Relaxed structures from a DFT study of CHF3 adsorbed on hydroxylated wurtzite ZnO(0001), with 5.6 bridging OH per nm²

They can include metastable forms and reference structures, such as a clean host or a free molecule. Learned potentials proposed many of the starting structures, and made any amorphous part.

A slab (CF3H13O54Zn48), relaxed in r2SCAN+rVV10 with the first 54 atoms held:
119
Lattice="11.174 0 0 -5.587 9.677 0 0 0 29" pbc="T T F"
H 0.863 1.576 5
H 6.45 1.576 5
H 0.863 4.802 5
H 6.45 4.801 5
H 0.863 8.027 5
H 6.45 8.027 5
O 0.86 1.577 5.964
O 6.447 1.577 5.964
O 3.672 3.197 5.997
O 9.259 3.197 5.997
O 0.86 4.803 5.964
O 6.447 4.803 5.964
O -1.915 6.423 5.997
O 3.672 6.423 5.997
O 0.86 8.028 5.964
O 6.447 8.029 5.964
O -1.915 9.648 5.997
O 3.672 9.649 5.997
Zn 4.475 1.585 6.592
Zn 10.062 1.585 6.592
Zn 1.898 3.19 6.626
Zn 7.486 3.19 6.626
Zn -1.112 4.81 6.592
Zn 4.475 4.81 6.592
Zn -3.688 6.416 6.626
Zn 1.899 6.416 6.626
Zn -1.112 8.036 6.592
Zn 4.475 8.036 6.592
Zn -3.688 9.642 6.626
Zn 1.898 9.642 6.626
O 4.606 1.587 8.586
O 10.193 1.587 8.586
O 1.752 3.179 8.559
O 7.339 3.179 8.559
O -0.981 4.812 8.586
O 4.606 4.812 8.586
O 1.752 6.405 8.559
O 7.339 6.405 8.559
O -0.981 8.038 8.586
O 4.606 8.038 8.586
O -3.836 9.63 8.559
O 1.752 9.63 8.559
Zn 3.638 3.2 9.166
Zn 9.225 3.2 9.166
Zn -1.949 6.425 9.166
Zn 3.638 6.425 9.166
Zn -1.949 9.651 9.166
Zn 3.638 9.651 9.166
Zn 0.864 1.565 9.272
Zn 6.451 1.565 9.272
Zn 0.864 4.791 9.272
Zn 6.451 4.79 9.272
Zn 0.864 8.016 9.272
Zn 6.451 8.016 9.272
O 3.582 3.195 11.125
O 9.168 3.194 11.127
O -2.004 6.416 11.124
O 3.581 6.418 11.125
O -2.01 9.645 11.13
O 3.581 9.644 11.126
O 0.888 1.574 11.233
O 6.475 1.573 11.229
O 0.886 4.802 11.229
O 6.474 4.798 11.228
O 0.888 8.027 11.229
O 6.476 8.027 11.232
Zn 4.558 1.582 11.669
Zn 10.142 1.581 11.671
Zn -1.03 4.806 11.679
Zn 4.557 4.808 11.677
Zn -1.03 8.029 11.669
Zn 4.557 8.031 11.672
Zn 1.782 3.191 11.954
Zn 7.366 3.187 11.958
Zn 1.78 6.414 11.958
Zn 7.369 6.41 11.954
Zn -3.809 9.639 11.966
Zn 1.781 9.638 11.96
O 4.534 1.584 13.594
O 10.116 1.58 13.597
O -1.053 4.804 13.604
O 4.535 4.808 13.601
O -1.054 8.027 13.594
O 4.533 8.028 13.597
O 1.799 3.195 13.962
O 7.383 3.186 13.966
O 1.797 6.416 13.964
O 7.388 6.407 13.957
O -3.795 9.643 13.992
O 1.799 9.639 13.966
Zn 3.716 3.195 14.306
Zn 9.298 3.194 14.305
Zn -1.873 6.419 14.315
Zn 3.711 6.418 14.31
Zn -1.863 9.643 14.282
Zn 3.717 9.64 14.307
Zn 0.665 1.596 14.549
Zn 6.26 1.575 14.571
Zn 0.675 4.809 14.57
Zn 6.263 4.8 14.568
Zn 0.672 8.029 14.57
Zn 6.258 8.004 14.558
O -0.305 3.188 15.692
O 5.273 3.19 15.694
O -0.307 6.423 15.692
O 5.278 6.42 15.69
O -0.317 9.647 15.688
O 5.264 9.643 15.713
H -0.437 3.183 16.644
H 5.145 3.192 16.646
H 5.176 6.449 16.645
H -0.461 6.454 16.64
H -0.445 9.645 16.64
H 1.988 0.124 16.656
H 5.05 9.623 16.65
F -3.067 7.888 16.926
C -3.343 9.094 17.447
F -2.27 9.496 18.149
F -4.362 8.95 18.307

A slab (CF3H13O54Zn48), relaxed in r2SCAN+rVV10 with the first 54 atoms held:
119
Lattice="11.174 0 0 -5.587 9.677 0 0 0 29" pbc="T T F"
H 0.863 1.576 5
H 6.45 1.576 5
H 0.863 4.802 5
H 6.45 4.801 5
H 0.863 8.027 5
H 6.45 8.027 5
O 0.86 1.577 5.964
O 6.447 1.577 5.964
O 3.672 3.197 5.997
O 9.259 3.197 5.997
O 0.86 4.803 5.964
O 6.447 4.803 5.964
O -1.915 6.423 5.997
O 3.672 6.423 5.997
O 0.86 8.028 5.964
O 6.447 8.029 5.964
O -1.915 9.648 5.997
O 3.672 9.649 5.997
Zn 4.475 1.585 6.592
Zn 10.062 1.585 6.592
Zn 1.898 3.19 6.626
Zn 7.486 3.19 6.626
Zn -1.112 4.81 6.592
Zn 4.475 4.81 6.592
Zn -3.688 6.416 6.626
Zn 1.899 6.416 6.626
Zn -1.112 8.036 6.592
Zn 4.475 8.036 6.592
Zn -3.688 9.642 6.626
Zn 1.898 9.642 6.626
O 4.606 1.587 8.586
O 10.193 1.587 8.586
O 1.752 3.179 8.559
O 7.339 3.179 8.559
O -0.981 4.812 8.586
O 4.606 4.812 8.586
O 1.752 6.405 8.559
O 7.339 6.405 8.559
O -0.981 8.038 8.586
O 4.606 8.038 8.586
O -3.836 9.63 8.559
O 1.752 9.63 8.559
Zn 3.638 3.2 9.166
Zn 9.225 3.2 9.166
Zn -1.949 6.425 9.166
Zn 3.638 6.425 9.166
Zn -1.949 9.651 9.166
Zn 3.638 9.651 9.166
Zn 0.864 1.565 9.272
Zn 6.451 1.565 9.272
Zn 0.864 4.791 9.272
Zn 6.451 4.79 9.272
Zn 0.864 8.016 9.272
Zn 6.451 8.016 9.272
O 3.577 3.199 11.13
O 9.161 3.205 11.119
O -1.985 6.425 11.115
O 3.589 6.434 11.134
O -2.018 9.65 11.131
O 3.581 9.653 11.124
O 0.891 1.567 11.234
O 6.466 1.565 11.23
O 0.901 4.796 11.228
O 6.46 4.779 11.223
O 0.889 8.024 11.229
O 6.474 8.018 11.242
Zn 4.55 1.585 11.682
Zn 10.141 1.593 11.664
Zn -1.018 4.806 11.664
Zn 4.547 4.811 11.686
Zn -1.026 8.044 11.677
Zn 4.551 8.05 11.69
Zn 7.386 6.38 11.901
Zn 1.778 3.181 11.97
Zn 7.365 3.173 11.956
Zn 1.782 6.413 11.962
Zn -3.811 9.637 11.973
Zn 1.783 9.636 11.963
O 4.506 1.596 13.607
O 10.113 1.64 13.577
O -1.032 4.83 13.581
O 4.52 4.837 13.616
O -1.062 8.062 13.599
O 4.551 8.1 13.63
O 7.423 6.33 13.897
O 1.782 3.168 13.984
O 7.375 3.17 13.96
O 1.809 6.42 13.968
O -3.829 9.6 14.022
O 1.803 9.639 13.961
Zn 9.303 0.035 14.35
Zn 3.702 3.215 14.322
Zn 9.291 3.241 14.303
Zn -1.845 6.433 14.299
Zn 3.725 6.468 14.311
Zn -1.883 9.659 14.332
Zn 6.337 7.911 14.403
Zn 0.639 1.582 14.575
Zn 6.248 1.569 14.569
Zn 0.679 4.811 14.576
Zn 6.261 4.774 14.561
Zn 0.674 8.041 14.573
O 5.287 0.001 15.689
O 5.268 3.227 15.695
O -0.361 3.294 15.72
O -0.298 6.46 15.687
O 5.35 6.497 15.659
O 10.674 0.267 15.851
H 10.334 0.847 16.541
H 5.117 0.033 16.634
H 5.139 3.248 16.647
H -0.469 6.535 16.63
H 5.247 6.593 16.61
H -0.496 3.454 16.658
F -2.937 7.959 16.746
H -4.576 9.148 16.898
C -3.649 8.888 17.427
F 2.729 0.292 17.569
F -3.888 8.391 18.649

A slab (CF3H13O54Zn48), relaxed in r2SCAN+rVV10 with the first 54 atoms held:
119
Lattice="11.174 0 0 -5.587 9.677 0 0 0 29" pbc="T T F"
H 0.863 1.576 5
H 6.45 1.576 5
H 0.863 4.802 5
H 6.45 4.801 5
H 0.863 8.027 5
H 6.45 8.027 5
O 0.86 1.577 5.964
O 6.447 1.577 5.964
O 3.672 3.197 5.997
O 9.259 3.197 5.997
O 0.86 4.803 5.964
O 6.447 4.803 5.964
O -1.915 6.423 5.997
O 3.672 6.423 5.997
O 0.86 8.028 5.964
O 6.447 8.029 5.964
O -1.915 9.648 5.997
O 3.672 9.649 5.997
Zn 4.475 1.585 6.592
Zn 10.062 1.585 6.592
Zn 1.898 3.19 6.626
Zn 7.486 3.19 6.626
Zn -1.112 4.81 6.592
Zn 4.475 4.81 6.592
Zn -3.688 6.416 6.626
Zn 1.899 6.416 6.626
Zn -1.112 8.036 6.592
Zn 4.475 8.036 6.592
Zn -3.688 9.642 6.626
Zn 1.898 9.642 6.626
O 4.606 1.587 8.586
O 10.193 1.587 8.586
O 1.752 3.179 8.559
O 7.339 3.179 8.559
O -0.981 4.812 8.586
O 4.606 4.812 8.586
O 1.752 6.405 8.559
O 7.339 6.405 8.559
O -0.981 8.038 8.586
O 4.606 8.038 8.586
O -3.836 9.63 8.559
O 1.752 9.63 8.559
Zn 3.638 3.2 9.166
Zn 9.225 3.2 9.166
Zn -1.949 6.425 9.166
Zn 3.638 6.425 9.166
Zn -1.949 9.651 9.166
Zn 3.638 9.651 9.166
Zn 0.864 1.565 9.272
Zn 6.451 1.565 9.272
Zn 0.864 4.791 9.272
Zn 6.451 4.79 9.272
Zn 0.864 8.016 9.272
Zn 6.451 8.016 9.272
O 3.58 3.184 11.125
O 9.157 3.187 11.131
O -1.985 6.412 11.115
O 3.589 6.403 11.134
O -2.013 9.632 11.119
O 3.577 9.638 11.131
O 0.879 1.585 11.231
O 6.477 1.582 11.234
O 0.89 4.802 11.23
O 6.473 4.808 11.241
O 0.901 8.03 11.229
O 6.46 8.048 11.223
Zn 4.553 1.568 11.666
Zn 10.138 1.576 11.684
Zn -1.026 4.792 11.678
Zn 4.55 4.787 11.691
Zn -1.018 8.031 11.664
Zn 4.547 8.026 11.687
Zn 7.385 6.447 11.901
Zn 1.783 3.19 11.968
Zn 7.363 3.189 11.972
Zn 1.782 6.414 11.964
Zn 1.778 9.646 11.971
Zn -3.809 9.654 11.958
O 4.524 1.518 13.579
O 10.093 1.562 13.609
O 4.549 4.735 13.631
O -1.062 4.772 13.6
O -1.032 8.005 13.582
O 4.52 7.997 13.617
O -3.751 6.499 13.896
O 1.802 3.19 13.968
O 7.345 3.23 14.018
O 1.81 6.41 13.969
O -3.799 9.66 13.962
O 1.782 9.662 13.985
Zn 9.288 3.176 14.333
Zn -1.845 6.402 14.298
Zn 3.725 6.366 14.315
Zn -1.883 9.593 14.306
Zn 3.702 9.62 14.323
Zn 3.717 3.123 14.354
Zn 6.336 4.919 14.403
Zn 0.659 1.585 14.575
Zn 6.225 1.572 14.578
Zn 0.673 4.791 14.576
Zn 0.678 8.02 14.579
Zn 6.262 8.055 14.563
O -0.312 3.155 15.696
O 5.353 6.337 15.663
O -0.295 6.375 15.687
O -0.361 9.541 15.722
O 5.268 9.608 15.697
O 5.103 2.896 15.848
H 4.765 2.337 16.555
H -0.474 3.135 16.643
H 5.253 6.247 16.615
H -0.47 6.304 16.63
H 5.141 9.588 16.649
F 8.262 4.925 16.706
H -0.497 9.386 16.66
H 6.642 3.713 16.879
C 7.503 4.085 17.45
F 8.303 3.078 17.847
F 7.118 4.759 18.544
